Relaxed structures from a DFT study of Te on Si's site at the triple Shockley stacking fault (5,3) on (0001) in SiC (P63mc); 4H polytype

They can include metastable forms, forms that only their symmetry keeps from distorting, and reference structures, such as a clean host or a free molecule. Many lattices were held, and may come from another functional. Learned potentials proposed many of the starting structures, and made any amorphous part.

A periodic cell with the fault and a point defect at one site (144 C, 143 Si and 1 Te atoms), relaxed in r2SCAN:
288
Lattice="9.2277 -5.3276 0 0 10.6552 0 -1.538 -0.8879 30.1988" pbc="T T T"
Si 4.616 -2.666 0.009
Si 7.653 -2.587 0.03
Si 3.16 -0.008 0.03
Si 6.151 0 0.003
Si 7.641 2.594 0.03
Si 1.573 2.741 0.03
Si 4.609 2.661 0.008
Si -0.001 5.331 0.009
Si 3.076 5.328 0.003
Si 6.066 5.32 0.03
Si 1.586 7.921 0.03
C 4.611 -2.662 1.905
C 7.68 -2.655 1.911
C 0 0 1.911
C 3.088 0.004 1.912
C 6.152 0 1.904
C 1.548 2.673 1.911
C 4.616 2.665 1.905
C 7.687 2.651 1.911
C 0 5.324 1.905
C 3.076 5.328 1.904
C 6.139 5.331 1.911
C 1.54 7.979 1.911
Si 6.145 -3.549 2.536
Si 1.548 -0.894 2.518
Si 4.62 -0.89 2.536
Si 7.688 -0.882 2.536
Si 0 1.788 2.518
Si 3.082 1.779 2.536
Si 6.147 1.771 2.536
Si 1.539 4.446 2.536
Si 4.607 4.438 2.536
Si 7.679 4.434 2.517
Si -0.001 7.097 2.536
Si 3.08 7.099 2.536
C 6.15 -3.551 4.419
C 1.538 -0.888 4.408
C 4.615 -0.889 4.42
C 7.689 -0.886 4.42
C -0.001 1.776 4.408
C 3.077 1.777 4.42
C 6.15 1.774 4.42
C 1.538 4.441 4.42
C 4.611 4.439 4.42
C 7.689 4.439 4.408
C -0.001 7.102 4.419
C 3.077 7.102 4.42
Si 7.689 -4.44 5.043
Si 3.076 -1.777 5.048
Si 1.537 0.888 5.044
Si -0.001 3.552 5.048
Si 6.151 3.551 5.048
Si -0.001 8.88 5.043
Si 6.152 -1.776 5.052
Si 4.613 0.887 5.052
Si 7.689 0.888 5.052
Si 3.074 3.552 5.052
Si 1.537 6.216 5.052
Si 4.614 6.215 5.052
C 7.689 -4.441 6.936
C 3.074 -1.776 6.939
C 6.151 -1.777 6.942
C 1.536 0.887 6.936
C 4.612 0.887 6.942
C 7.688 0.888 6.942
C -0.002 3.55 6.939
C 3.074 3.551 6.942
C 6.151 3.551 6.939
C 1.536 6.215 6.942
C 4.613 6.215 6.942
C -0.002 8.879 6.936
Si 6.151 -3.553 7.565
Si 1.536 -0.888 7.564
Si 4.612 -0.889 7.566
Si 7.688 -0.889 7.566
Si -0.001 1.775 7.564
Si 3.074 1.775 7.565
Si 6.15 1.776 7.566
Si 1.536 4.439 7.566
Si 4.613 4.439 7.566
Si 7.689 4.439 7.564
Si -0.001 7.104 7.565
Si 3.074 7.103 7.566
C 1.536 -0.889 9.45
C -0.002 1.775 9.45
C 7.688 4.439 9.45
C 6.151 -3.553 9.451
C 4.612 -0.889 9.452
C 7.689 -0.889 9.451
C 3.074 1.775 9.451
C 6.15 1.775 9.452
C 1.536 4.439 9.452
C 4.612 4.439 9.452
C -0.002 7.103 9.451
C 3.074 7.103 9.451
Si 4.613 -2.665 10.078
Si 7.689 -2.665 10.078
Si -0.002 -0.001 10.078
Si 3.074 -0.001 10.078
Si 6.15 -0.001 10.078
Si 1.536 2.663 10.078
Si 4.612 2.663 10.079
Si 7.688 2.664 10.078
Si -0.001 5.327 10.078
Si 3.074 5.327 10.078
Si 6.151 5.327 10.078
Si 1.537 7.991 10.078
C 4.612 -2.665 11.964
C 7.688 -2.665 11.964
C -0.002 -0.001 11.964
C 3.074 -0.001 11.964
C 6.15 -0.001 11.965
C 1.536 2.663 11.964
C 4.612 2.663 11.965
C 7.688 2.663 11.964
C -0.002 5.327 11.964
C 3.074 5.327 11.965
C 6.15 5.327 11.964
C 1.536 7.991 11.964
Si 7.688 -4.44 12.591
Si 3.074 -1.777 12.591
Si 6.15 -1.777 12.591
Si 1.536 0.887 12.591
Si 4.612 0.887 12.591
Si 7.688 0.887 12.591
Si -0.002 3.551 12.591
Si 3.074 3.551 12.591
Si 6.15 3.551 12.591
Si 1.536 6.215 12.591
Si 4.612 6.215 12.591
Si -0.002 8.879 12.591
C 7.688 -4.44 14.477
C 3.074 -1.777 14.477
C 6.15 -1.777 14.478
C 1.536 0.887 14.477
C 4.612 0.887 14.477
C 7.688 0.887 14.477
C -0.002 3.551 14.477
C 3.074 3.551 14.477
C 6.15 3.551 14.477
C 1.536 6.215 14.477
C 4.612 6.215 14.477
C -0.002 8.879 14.477
Si 6.15 -3.553 15.104
Si 1.536 -0.889 15.104
Si 4.612 -0.889 15.104
Si 7.688 -0.889 15.104
Si -0.002 1.775 15.104
Si 3.074 1.775 15.104
Si 6.15 1.775 15.104
Si 1.536 4.439 15.104
Si 4.612 4.439 15.104
Si 7.688 4.439 15.104
Si -0.002 7.103 15.104
Si 3.074 7.103 15.104
C 6.15 -3.553 16.989
C 1.536 -0.889 16.989
C 4.612 -0.889 16.989
C 7.688 -0.889 16.989
C -0.002 1.775 16.989
C 3.074 1.775 16.989
C 6.15 1.775 16.989
C 1.536 4.439 16.989
C 4.612 4.439 16.989
C 7.688 4.439 16.99
C -0.002 7.103 16.989
C 3.074 7.103 16.989
Si 4.612 -2.665 17.621
Si 7.688 -2.665 17.621
Si -0.002 -0.001 17.621
Si 3.074 -0.001 17.62
Si 6.15 0 17.62
Si 1.536 2.663 17.62
Si 4.612 2.663 17.621
Si 7.688 2.663 17.621
Si -0.002 5.327 17.62
Si 3.074 5.327 17.62
Si 6.15 5.327 17.621
Si 1.536 7.991 17.621
C 4.612 -2.665 19.511
C 7.688 -2.665 19.512
C -0.002 -0.001 19.513
C 3.073 -0.001 19.511
C 6.15 0 19.511
C 1.536 2.662 19.511
C 4.612 2.663 19.511
C 7.688 2.663 19.513
C -0.002 5.327 19.511
C 3.074 5.326 19.511
C 6.15 5.327 19.513
C 1.536 7.991 19.512
Si 6.15 -3.553 20.137
Si 1.535 -0.889 20.137
Si 4.612 -0.889 20.135
Si 7.688 -0.889 20.136
Si -0.003 1.775 20.137
Si 3.074 1.775 20.136
Si 6.15 1.775 20.137
Si 1.536 4.439 20.135
Si 4.612 4.438 20.137
Si 7.688 4.439 20.139
Si -0.002 7.103 20.137
Si 3.074 7.102 20.136
C 6.15 -3.553 22.023
C 1.535 -0.89 22.023
C 4.611 -0.889 22.018
C 7.687 -0.889 22.02
C -0.003 1.775 22.023
C 3.073 1.775 22.02
C 6.149 1.775 22.023
C 1.536 4.438 22.018
C 4.612 4.438 22.023
C 7.687 4.439 22.026
C -0.002 7.103 22.023
C 3.074 7.102 22.02
Si 3.075 -1.777 22.647
Si 6.149 -1.776 22.647
Si 1.536 0.887 22.648
Si 4.611 0.886 22.647
Si 7.687 0.886 22.648
Si -0.002 3.552 22.647
Si 3.072 3.551 22.647
Si 1.536 6.213 22.647
Si 4.611 6.215 22.648
Si 7.687 -4.441 22.654
Si 6.149 3.551 22.654
Si -0.002 8.878 22.654
C 7.688 -4.439 24.543
C 3.077 -1.777 24.531
C 6.148 -1.774 24.531
C 1.537 0.887 24.532
C 4.61 0.884 24.531
C 7.688 0.886 24.532
C 0 3.554 24.531
C 3.071 3.551 24.531
C 6.149 3.55 24.543
C 1.538 6.212 24.531
C 4.611 6.215 24.532
C -0.001 8.878 24.543
Si 4.614 -2.665 25.165
Si 7.688 -2.655 25.162
Si 0.003 0.002 25.172
Si 3.073 -0.002 25.165
Si 6.15 0.001 25.165
Si 1.534 2.662 25.165
Si 4.604 2.658 25.162
Si 7.688 2.658 25.172
Si -0.001 5.329 25.165
Si 3.076 5.325 25.165
Si 6.145 5.329 25.172
Si 1.545 7.986 25.162
C 7.689 -2.645 27.045
C 4.596 2.654 27.045
C 1.553 7.981 27.045
C 4.618 -2.665 27.059
C 0.011 0.006 27.068
C 3.071 -0.005 27.06
C 6.148 0.005 27.06
C 7.689 2.649 27.068
C 1.531 2.663 27.059
C 0.001 5.332 27.06
C 3.078 5.322 27.06
C 6.138 5.334 27.068
Si 7.689 -4.425 27.669
Si 3.083 -1.781 27.681
Si 6.15 -1.768 27.682
Si 1.54 0.889 27.687
Si 4.605 0.883 27.682
Si 7.689 0.883 27.687
Si 3.067 3.547 27.681
Si 6.138 3.544 27.669
Si -0.001 3.56 27.681
Si 1.544 6.21 27.682
Si 4.609 6.217 27.687
Si 0.012 8.871 27.67
C 7.688 -4.139 29.566
C 3.118 -1.788 29.57
C 6.14 -1.733 29.57
C 1.528 0.882 29.583
C 4.581 0.857 29.57
C 7.689 0.898 29.583
C 5.892 3.402 29.566
C 3.033 3.539 29.57
C 0.01 3.595 29.57
C 1.569 6.184 29.57
C 4.622 6.21 29.583
C 0.259 8.728 29.566
Te 7.689 4.44 29.847

A periodic cell with the fault and a point defect at one site (144 C, 143 Si and 1 Te atoms), relaxed in r2SCAN:
288
Lattice="9.2277 -5.3276 0 0 10.6552 0 -1.538 -0.8879 30.1988" pbc="T T T"
Si 4.616 -2.665 0.004
Si 7.69 -2.674 0.014
Si 6.176 -0.009 0.004
Si 1.541 2.654 0.014
Si 4.615 2.662 0.004
Si 7.688 2.66 -0.001
Si 3.055 5.318 0.004
Si 1.544 7.987 -0.001
Te 0.002 10.29 0.108
C 4.619 -2.654 1.903
C 7.693 -2.65 1.914
C 3.082 0.011 1.895
C 6.158 0.012 1.903
C 1.54 2.678 1.913
C 4.613 2.674 1.903
C 7.683 2.689 1.903
C 0.002 5.345 1.897
C 3.075 5.34 1.903
C 6.151 5.338 1.895
C 1.549 8.017 1.903
C 0.002 0.069 2.164
Si 6.154 -3.54 2.532
Si 4.622 -0.879 2.529
Si 7.693 -0.868 2.531
Si 3.079 1.788 2.532
Si 6.149 1.788 2.531
Si 4.61 4.449 2.529
Si 1.539 4.46 2.531
Si 0.002 7.126 2.52
Si 3.083 7.116 2.531
Si 1.576 -0.881 2.601
Si 0.002 1.852 2.602
Si 7.657 4.446 2.601
C 6.155 -3.539 4.421
C 4.618 -0.876 4.419
C 7.693 -0.87 4.421
C 3.077 1.788 4.421
C 6.15 1.79 4.422
C 1.539 4.458 4.421
C 4.614 4.452 4.419
C 0.002 7.122 4.414
C 3.082 7.118 4.422
C 1.555 -0.876 4.464
C 0.002 1.819 4.473
C 7.677 4.451 4.463
Si 7.689 -4.417 5.073
Si 3.091 -1.768 5.071
Si 6.157 -1.761 5.053
Si 1.542 0.911 5.073
Si 4.615 0.899 5.054
Si 7.69 0.905 5.051
Si 0.002 3.586 5.079
Si 3.075 3.567 5.053
Si 6.141 3.559 5.071
Si 1.541 6.233 5.051
Si 4.616 6.227 5.054
Si 0.002 8.89 5.068
C 6.154 -1.764 6.946
C 4.614 0.898 6.947
C 7.69 0.902 6.945
C 3.075 3.564 6.946
C 1.539 6.23 6.945
C 4.616 6.226 6.947
C 7.69 -4.426 6.958
C 3.082 -1.767 6.957
C 1.54 0.902 6.958
C 0.001 3.575 6.962
C 6.147 3.561 6.957
C 0.001 8.891 6.954
Si 6.151 -3.539 7.575
Si 1.541 -0.877 7.576
Si 4.618 -0.877 7.575
Si 7.689 -0.872 7.576
Si 0.001 1.793 7.577
Si 3.078 1.789 7.575
Si 6.151 1.785 7.574
Si 1.54 4.456 7.577
Si 4.612 4.451 7.575
Si 7.688 4.451 7.576
Si 0.001 7.114 7.573
Si 3.078 7.113 7.574
C 6.151 -3.543 9.459
C 1.538 -0.88 9.459
C 4.615 -0.879 9.459
C 7.688 -0.878 9.46
C 0 1.785 9.46
C 3.077 1.785 9.459
C 6.152 1.783 9.458
C 1.54 4.449 9.46
C 4.613 4.448 9.459
C 7.689 4.447 9.459
C 0 7.111 9.457
C 3.076 7.11 9.458
Si 4.614 -2.656 10.084
Si 7.689 -2.655 10.084
Si 0 0.008 10.084
Si 3.076 0.008 10.084
Si 6.151 0.008 10.087
Si 1.539 2.672 10.084
Si 4.614 2.672 10.085
Si 7.69 2.67 10.084
Si 0 5.335 10.084
Si 3.076 5.336 10.087
Si 6.151 5.336 10.084
Si 1.538 7.998 10.084
C 4.613 -2.659 11.969
C 7.689 -2.659 11.969
C 0 0.005 11.969
C 3.076 0.005 11.969
C 6.151 0.005 11.97
C 1.538 2.669 11.969
C 4.614 2.669 11.969
C 7.69 2.668 11.968
C 0 5.332 11.969
C 3.076 5.333 11.97
C 6.152 5.332 11.969
C 1.538 7.996 11.968
Si 7.69 -4.435 12.594
Si 3.075 -1.772 12.594
Si 6.151 -1.772 12.594
Si 1.538 0.892 12.594
Si 4.613 0.892 12.595
Si 7.69 0.892 12.594
Si 0 3.556 12.594
Si 3.076 3.556 12.594
Si 6.152 3.556 12.594
Si 1.538 6.22 12.594
Si 4.614 6.22 12.595
Si 0 8.883 12.594
C 7.689 -4.438 14.478
C 3.075 -1.774 14.479
C 6.151 -1.774 14.478
C 1.538 0.89 14.479
C 4.613 0.89 14.479
C 7.69 0.889 14.479
C 0 3.553 14.478
C 3.076 3.553 14.479
C 6.152 3.553 14.479
C 1.538 6.217 14.479
C 4.614 6.217 14.479
C 0 8.881 14.478
Si 6.152 -3.551 15.103
Si 1.537 -0.887 15.103
Si 4.613 -0.887 15.103
Si 7.689 -0.887 15.103
Si -0.001 1.777 15.103
Si 3.076 1.777 15.103
Si 6.152 1.777 15.103
Si 1.538 4.441 15.103
Si 4.614 4.441 15.103
Si 7.69 4.441 15.103
Si 0 7.105 15.103
Si 3.075 7.105 15.103
C 6.152 -3.554 16.987
C 1.538 -0.89 16.987
C 4.614 -0.89 16.987
C 7.69 -0.89 16.987
C 0 1.774 16.987
C 3.076 1.774 16.987
C 6.152 1.774 16.987
C 1.538 4.438 16.987
C 4.614 4.438 16.987
C 7.69 4.438 16.987
C 0 7.102 16.987
C 3.076 7.102 16.987
Si 4.614 -2.667 17.616
Si 7.69 -2.666 17.617
Si 0 -0.002 17.617
Si 3.076 -0.003 17.616
Si 6.152 -0.003 17.616
Si 1.537 2.661 17.616
Si 4.614 2.661 17.617
Si 7.689 2.661 17.617
Si -0.001 5.325 17.616
Si 3.076 5.325 17.616
Si 6.152 5.325 17.617
Si 1.538 7.989 17.617
C 4.613 -2.67 19.505
C 7.689 -2.669 19.507
C -0.001 -0.006 19.507
C 3.075 -0.006 19.505
C 6.151 -0.006 19.505
C 1.537 2.657 19.505
C 4.613 2.658 19.506
C 7.689 2.658 19.507
C -0.001 5.322 19.505
C 3.075 5.321 19.505
C 6.151 5.322 19.507
C 1.537 7.986 19.506
Si 6.151 -3.558 20.13
Si 1.537 -0.894 20.13
Si 4.614 -0.895 20.127
Si 7.689 -0.894 20.13
Si -0.001 1.77 20.13
Si 3.075 1.769 20.128
Si 6.151 1.769 20.13
Si 1.536 4.432 20.127
Si 4.613 4.433 20.129
Si 7.689 4.433 20.13
Si -0.001 7.097 20.13
Si 3.075 7.097 20.128
C 6.15 -3.561 22.014
C 1.538 -0.897 22.014
C 4.615 -0.9 22.009
C 7.689 -0.897 22.015
C -0.001 1.767 22.014
C 3.075 1.766 22.011
C 6.151 1.766 22.014
C 1.534 4.428 22.009
C 4.611 4.431 22.014
C 7.689 4.43 22.015
C -0.001 7.093 22.014
C 3.074 7.094 22.012
Si 7.689 -4.448 22.637
Si 3.078 -1.785 22.635
Si 6.151 -1.786 22.641
Si 1.539 0.879 22.638
Si 4.613 0.874 22.634
Si 7.689 0.878 22.641
Si -0.002 3.542 22.641
Si 3.071 3.542 22.635
Si 6.15 3.542 22.639
Si 1.537 6.201 22.634
Si 4.611 6.207 22.638
Si 0 8.869 22.639
C 7.69 -4.449 24.52
C 3.082 -1.787 24.517
C 6.153 -1.788 24.527
C 1.54 0.878 24.523
C 4.612 0.867 24.515
C 7.69 0.876 24.528
C -0.002 3.54 24.527
C 3.069 3.54 24.517
C 6.147 3.539 24.524
C 1.539 6.195 24.514
C 4.612 6.206 24.523
C 0.004 8.866 24.525
Si 0.001 -0.006 25.147
Si 4.598 2.64 25.135
Si 6.15 5.321 25.146
Si 1.553 7.968 25.135
Si 4.617 -2.675 25.158
Si 7.69 -2.676 25.16
Si 3.075 -0.015 25.156
Si 6.15 -0.012 25.158
Si 1.535 2.653 25.158
Si 7.69 2.652 25.153
Si 0.002 5.315 25.158
Si 3.077 5.313 25.156
C 0.005 -0.004 27.035
C 4.583 2.628 27.009
C 6.148 5.324 27.035
C 1.571 7.956 27.009
C 4.622 -2.675 27.051
C 7.691 -2.681 27.056
C 3.073 -0.018 27.051
C 6.151 -0.012 27.052
C 1.531 2.652 27.051
C 7.691 2.663 27.052
C 0.003 5.316 27.052
C 3.081 5.31 27.051
Si 6.099 3.54 27.594
Si 0.055 8.868 27.594
Si 7.691 -4.462 27.671
Si 3.086 -1.792 27.675
Si 6.157 -1.788 27.682
Si 1.54 0.877 27.679
Si 4.609 0.87 27.677
Si 7.691 0.877 27.673
Si -0.004 3.54 27.682
Si 3.068 3.535 27.675
Si 1.545 6.197 27.677
Si 4.614 6.205 27.679
C 0.271 -1.827 29.417
C 5.885 3.501 29.417
C 7.691 -4.439 29.565
C 3.129 -1.788 29.569
C 6.166 -1.788 29.573
C 1.546 0.891 29.572
C 4.607 0.868 29.569
C 7.692 0.88 29.552
C -0.011 3.54 29.573
C 3.026 3.539 29.569
C 1.548 6.195 29.569
C 4.61 6.219 29.572
Si 1.63 -0.873 30.185
Si -1.536 4.437 30.195
Si 4.526 4.455 30.185
